Simulation summary

At the r²SCAN level, monoclinic U<sub>3</sub>N<sub>5</sub> [C2/m, no. 12] shows a ΔH<sub>f</sub> of -1.64 eV atom⁻¹.
According to r²SCAN, CaBi2TeSe3 [R3m] has a ΔH<sub>f</sub> of -0.93 eV atom⁻¹.